Within rev-vdW-DF2//r2SCAN+rVV10, the reaction SiMe3(NMe2) → SiMe3* + NMe2* (dissociative adsorption) on bare α-quartz SiO2(0001), closed by siloxane bridges (1.44 nm² cell) (remark: r2SCAN+rVV10 missed its lab check on barriers; may be largely strain) is found to have an activation barrier from the adsorbed state of 3.36 eV, an apparent barrier referenced to separated reactants of 2.91 eV, a barrier for the reverse reaction of 0.06 eV and an overall barrier height, largest energy difference between any state and a later, higher one of 3.36 eV.